First-principles data

[RPBE//r2SCAN+rVV10] bare Al(100) following bromine adsorption, 3.1 × 10¹⁴ cm⁻² Br added, 1.27 nm² supercell (remark: a rebuilt layer, which a real surface needn't reach; r2SCAN+rVV10 missed its lab check on level shifts): electronic work function = 4.87 eV, ΔWF vs. unmodified surface = 0.63 eV
[HSE06] alpha-quartz SiO2 in P3221, C on O's site next to S on O's site, charge +1, spin 1/2, about C1 symmetry, nucleus: Si with 3 O at 1.61 Å and 1 C at 1.86 Å, 1.86 Å from the atom with the most spin (remark: the isotropic part lacks core polarization): ²⁹Si A-tensor principal component of least magnitude = 38.3 MHz, intermediate-magnitude principal value of the ²⁹Si hyperfine tensor = 39.4 MHz, largest-magnitude principal value of the ²⁹Si hyperfine tensor = 41.9 MHz
[collision-limit rate theory on PW6B95-D3(BJ)//ωB97X-D3(BJ)] the gas-phase ligand exchange Sc(C2H5)Cl2 + Zn(C2H5)2 → Sc(C2H5)2Cl + Zn(C2H5)Cl (remark: not checked against measurements; no saddle was found, and the real rate may be far lower): log10 of an upper limit on the rate constant (cm³ molecule⁻¹ s⁻¹) at 100 °C in the high-pressure limit = -18.3, log10 of an upper limit on the rate constant (cm³ molecule⁻¹ s⁻¹) at 200 °C in the high-pressure limit = -16.5, log10 of an upper limit on the rate constant (cm³ molecule⁻¹ s⁻¹) at 300 °C in the high-pressure limit = -15.3, log10 of an upper limit on the rate constant (cm³ molecule⁻¹ s⁻¹) at 400 °C in the high-pressure limit = -14.4
[G0W0@ωB97X-D3(BJ)//ωB97X-D3(BJ)] gaseous Rh(MeCp)(CO)2, name: dicarbonyl(methylcyclopentadienyl)rhodium (remark: not checked against measurements): ionisation energy of occupied level 1, counted from the highest, degenerate levels grouped = 7.4 eV, ionisation energy of occupied level 2, counted from the highest, degenerate levels grouped = 8.4 eV, ionisation energy of occupied level 3, counted from the highest, degenerate levels grouped = 9.3 eV, ionisation energy of occupied level 4, counted from the highest, degenerate levels grouped = 9.5 eV, ionisation energy of occupied level 5, counted from the highest, degenerate levels grouped = 10.1 eV, ionisation energy of occupied level 6, counted from the highest, degenerate levels grouped = 10.5 eV
[binary-encounter-Bethe (BEB) theory on G0W0 levels//ωB97X-D3(BJ)] gaseous H2, name: hydrogen (remark: not checked against measurements): total electron impact ionisation cross-section at 500 eV = 0.389 Å², total electron impact ionisation cross-section at 1000 eV = 0.232 Å²
[HSE06 on r2SCAN geometries] amorphous 2:3:1 indium-gallium-zinc oxide, H atom (neighbours Ga at 1.64 Å (which has 3 O), In at 1.93 Å (4 O); nearest O at 2.73 and 2.73 Å) at an O vacancy holding two H (charge +2; as one H on metal and a hydroxyl; the missing O was bonded to 1 In and 2 Ga; nearest metals Ga at 1.9 Å, In at 1.9 Å, Ga at 3.1 Å, Ga at 3.2 Å and Ga at 3.6 Å) (remark: such values missed their lab check, which had only other elements; a learned potential made the glass; includes a lasting rearrangement of the glass): ²H C_Q = 0.078 MHz, asymmetry η_Q of the quadrupole coupling tensor = 0.22
[rev-vdW-DF2//r2SCAN+rVV10] GaN(0001), with OH on three in four of the top Ga atoms and H2O on the rest, etch step *Ga + *OH + HBr(g) → *Ga-Br + H2O(g) (HBr turning OH into H2O), 1.05 nm² cell (remark: not checked against measurements; a higher saddle may lie on the way; other bonds change too; the polar slab has an unscreened field; the saddle covers only a later part of the step; the saddle covers only part of the step; the saddle may be that of another motion; the surface is metastable, as it has a lower form): reverse activation energy from the adsorbed products = 0.02 eV
[HSE06] zircon-type HfSiO4, vacancy–Y defect pair (V_O–Y_Hf), charge 0, spin 1/2, about Cs symmetry, nucleus: O with 1 Si at 1.62 Å and 2 Hf at 2.22 to 2.24 Å, 1.62 Å from the atom with the most spin (remark: this charge is never the stable one): p contribution to the site's PAW-sphere spin magnetisation = 0.063 electrons
[TASK] interstitial O near the interface of SiO2 on GaN(1-100), 0.5 Å into the amorphous SiO2 from interface 1, bonded to 2 Si at charge 0, bonded to 2 Si at charge -2 (remark: one site in one model; a metastable level in HSE06; the defect moves or rebonds away from this site; the same calculation in HSE06 missed its lab check): 0/-1 CTL relative to the GaN VBM = 2.64 eV
[LDA on r2SCAN+rVV10 geometries] unsupported (0001) nanosheet of 10 cation layers taken from the wurtzite polymorph of ZnO (P6_3mc), OH⁻/H⁺ adsorbed on the positive/negative polar surface, 2 of each per 2×2 supercell of area 36 Å² (remark: not checked against measurements): surface energy σ (mean of both faces, relative to the crystal and free H2O at 0 K) = 0.5 J m-2, 0 K formation energy E_form relative to wurtzite bulk (P63mc) and H2O(g) = 55.6 meV per cation, formation energy per pair of surface charges from the clean film and H2O (negative when energetically favoured) = -3.096 eV
[HSE06] an N dangling bond (backed by two Si) with S in place of the N near the interface of Si3N4 on Si(001), 4.1 Å into the amorphous Si3N4 from interface 2 (remark: one site in one model; not checked against measurements): passivation reaction energy (negative if exothermic) exchanging atoms with orthorhombic S8 and N2 molecules (Fermi level at mid-gap of Si) = 0.35 eV
[r2SCAN] P42/nmc ZrO2 containing 12.5 cation% Y, 6.25 cation% Si and compensating vacancies on 3.12% of O sites, stress-free, Zr26Y4Si2O62 SQS supercell, one configuration (remark: the same calculation in r2SCAN+rVV10 missed its lab check; the tetragonal cell is distorted, and is tetragonal only on average; the atoms moved further after the cell was relaxed, which leaves some stress): ⟨ε^S⟩, static relative permittivity = 29.5, lowest principal static dielectric constant at constant strain = 26.4, middle principal static relative permittivity at fixed strain = 28.7, ε_max^S (static, largest principal value) = 33.5
[rev-vdW-DF2] gaseous C15H30N3S6Sb (SMILES CCN(CC)C(=S)[S][Sb]([S]C(=S)N(CC)CC)[S]C(=S)N(CC)CC), from the solid, SG P21/c, 4 formula units in the primitive cell, crystallographic disorder modelled as ordered: lowest normal-mode frequency (harmonic) = 11 cm^-1
[r2SCAN] CuAu-I ordered GaInAs2, H–Be defect pair (H_i–Be_Ga), In and Ga in alternate (001) planes (the real alloy is mostly random), charge 0, atom: As with 1 Be at 2.22 Å, 1 Ga at 2.46 Å and 2 In at 2.62 Å, 2.2 Å from the defect: QTAIM atomic charge of As in the ground state = -1.03 e, defect-induced change in the Bader charge on arsenic = -0.34 e
[HSE06 on r2SCAN geometries] amorphous 3:2:1 indium-gallium-zinc oxide, Ga atom (bonded to 5 O; 3.54 Å from the defect) at an O vacancy (charge 0; the missing O was bonded to 1 In and 2 Ga; nearest metals Ga at 1.5 Å, In at 1.9 Å, Ga at 2.2 Å, Ga at 3.4 Å and Ga at 3.5 Å) (remark: such values missed their lab check; a learned potential made the glass): ⁷¹Ga quadrupolar coupling constant C_Q = 12.6 MHz
[r2SCAN molecular dynamics] (-111) surface of monoclinic HfO2, hydroxylated with 2.3 terminal and 2.3 bridging OH groups per nm², after exchange of OH for Cl at 3.1 per nm², recoil ejection of HfCl2 from the surface, HfCl2 kicked as a unit along the outward surface normal, shared ligands included, bound by 5 Hf-O and 3 Cl-Hf bonds, Hf 1.83 Å below the topmost atom, 1.31 nm² supercell, T = 0 K (remark: not checked against measurements): est. post-escape outward K.E. of HfCl2O (recoil energy 18.42 eV) = 0.45 eV, est. post-escape outward K.E. of HfCl2O (recoil energy 21.85 eV) = 3.05 eV, est. post-escape outward K.E. of HfCl2O (recoil energy 27.9 eV) = 7.34 eV
[r2SCAN] AlTi2N in P6_3/mmc, one C atom captured by the N monovacancy, C coordinated by 6 Ti: nearest C–Ti separation = 2.09 Å, C–vacancy distance (vacancy on the nearest ideal N site) = 0.00 Å
[HSE06 on r2SCAN+rVV10 geometries] AlN, layered hexagonal, buckling suppressed by constraint, cation-site dopants Mg (8.33%) and Hf (8.33%), epitaxially strained to the (0001) plane of the wurtzite phase at +3% biaxial strain, single Al40Mg4Hf4N48 SQS (remark: this method missed its lab check): calculated E_g (counting any defect levels) = 3.2 eV
[r2SCAN] amorphous Ga-Zn oxide (Ga:Zn = 1:2), Zn atom (bonded to 4 O; 3.07 Å from the defect) at an O vacancy (charge +2; the missing O was bonded to 1 Ga and 2 Zn; nearest metals Zn at 1.7 Å, Ga at 2.6 Å, Zn at 3.1 Å, Zn at 3.2 Å and Ga at 3.3 Å) (remark: such values missed their lab check; a learned potential made the glass): electric quadrupole interaction constant C_Q(⁶⁷Zn) = 17.9 MHz, asymmetry η_Q of the quadrupole coupling tensor = 0.14
[r2SCAN on HSE06 geometries] BN in F-43m, Mn incorporated on the B sublattice, defect charge 0, total spin 2, point group approx. D2d (remark: the ground state is unsure): total boron spin population = 0.21 electrons, total manganese spin population = 3.42 electrons, total nitrogen spin population = 0.38 electrons
[harmonic transition-state theory on rev-vdW-DF2] Mo(C6H6)2* dissociation into Mo(C6H6)* and C6H6* on Mo(110) with 9.1 preadsorbed CO per nm², supercell area of 1.75 nm² (remark: this method missed its lab check on clean surfaces' barriers; the program warned about an electronic state; the barrier may be too high, as the path starts above the reactants' lowest state; the path may rise further; only an estimate, as no saddle converged; may be too fast, as any rise to the separated fragments isn't counted): 200 °C forward rate constant, log10(k/s⁻¹) = 3.3, 300 °C forward rate constant, log10(k/s⁻¹) = 4.9, 400 °C forward rate constant, log10(k/s⁻¹) = 6.0
[HSE06 on r2SCAN geometries] In-Zn-O in the amorphous phase (In:Zn at. ratio 5:1), O atom (neighbours In at 2.12 Å (which has 6 O), In at 2.19 Å (5 O), In at 2.23 Å (6 O), In at 2.23 Å (5 O); 2.9 Å from the defect) at an O vacancy holding one H (charge +1; as H on metal; the missing O was bonded to 3 In; nearest metals In at 2.0 Å, In at 2.0 Å, In at 2.2 Å, Zn at 3.3 Å and In at 3.6 Å) (remark: such values missed their lab check; a learned potential made the glass): ¹⁷O quadrupole coupling constant (C_Q) = -2.64 MHz, asymmetry η_Q of the quadrupole coupling tensor = 0.52
[r2SCAN + Kubo-Greenwood on PBEsol geometries] Rh in Fm-3m, randomly placed Nb atoms on Rh sites, 12.0 per 100 lattice sites, atoms at rest, averaged over directions: residual electrical resistivity = 33.4 uOhm cm, residual resistivity per unit defect concentration = 2.8 μΩ cm per % of sites
[PBEsol ΔSCF on r2SCAN+rVV10 geometries] hydroxylated MgO(111), with 13.1 bridging OH per nm², Cl atom (bonded to B; accepting 2 H bonds from O; one of 3 alike) of intact adsorbed BCl3, coverage 1.09 per nm² (remark: not checked against measurements; a bond of the surface opens): ΔBE(Cl 2p3/2) vs. Cl bonded to B in BCl3(g) = -5.08 eV
[r2SCAN+rVV10] HfF4(100), ligand transfer F* + TiCl4 → Cl* + TiFCl3, which hands Cl to a top Hf atom (originally bonded to 6 F; already with 2 Cl in place of as many F), 1.52 nm² cell (remark: not checked against measurements; other bonds change too): energy of reaction between the separated reactants and the separated products = 0.59 eV, final-state energy before desorption, relative to the separated reactants = -0.54 eV, desorption energy of the product molecule = 1.14 eV
[HSE06 on r2SCAN geometries] Ga-Zn-O in the amorphous phase (Ga:Zn at. ratio 1:1), O atom (bonded to 2 Ga and 1 Zn; 3.19 Å from the defect) at an O vacancy holding one H (charge -1; as H on metal; the missing O was bonded to 2 Ga and 1 Zn; nearest metals Ga at 1.9 Å, Zn at 2.1 Å, Ga at 2.6 Å, Zn at 3.0 Å and Zn at 3.1 Å) (remark: such values missed their lab check; a learned potential made the glass; metals trap two of the electrons): ¹⁷O quadrupole coupling constant (C_Q) = 4.79 MHz
[rev-vdW-DF2//r2SCAN+rVV10] bare InP(111)A-(2×2), reaction As4(g) → As4* (adsorption of a growth species), 1.80 nm² supercell (remark: not checked against measurements): E_ads (negative for exothermic adsorption) = -0.62 eV
[HSE06 on r2SCAN geometries] amorphous In-Ga oxide (In:Ga = 2:1), In atom (bonded to 5 O; to 6 O without the defect; 1.78 Å from the defect) at an O vacancy (charge +2; the missing O was bonded to 3 In; nearest metals In at 1.8 Å, In at 2.1 Å, In at 2.5 Å, In at 3.3 Å and Ga at 3.3 Å) (remark: such values missed their lab check, which had only other elements; a learned potential made the glass; includes a lasting rearrangement of the glass): ¹¹⁵In nuclear quadrupole coupling constant (C_Q) = 120 MHz
[harmonic transition-state theory on r2SCAN+rVV10//rev-vdW-DF2] bond-breaking step that turns adsorbed AlH(CH3) into adsorbed Al(CH3) plus hydrogen adatom on Al/Ru-terminated RuAl(110) (remark: the same calculation in rev-vdW-DF2 missed its lab check on barriers; the slab's lower magnetic state isn't used): 200 °C forward rate constant, log10(k/s⁻¹) = 12.3, 300 °C forward rate constant, log10(k/s⁻¹) = 12.5, 400 °C forward rate constant, log10(k/s⁻¹) = 12.6
[r2SCAN] V_O defect in amorphous In-Ga-Sn oxide, In/Ga/Sn = 4/1/1, site average, E_F at the conduction-band edge, referenced to ½O2 (remark: a learned potential made the glass; not checked against measurements): energy required to form the defect in charge state +2 = 2.21 eV
[TASK on r2SCAN geometries] AlP (F-43m) at 6.25% S occupancy of the P site (1.5×10²¹ S atoms per cm³), periodic dopants in the neutral charge state, lattice vectors of the r2SCAN-relaxed undoped host, spin-orbit effects omitted (remark: not checked against measurements): ratio of free-electron concentration to dopant concentration = 1
[r2SCAN] HfB2 in P6/mmm, H diffusing interstitially, H adjacent to 2 B at the highest saddle for diffusion parallel to the (001) plane (remark: rough, from a coarse k-mesh): relaxation volume ΔV_rel = 2.7 Å3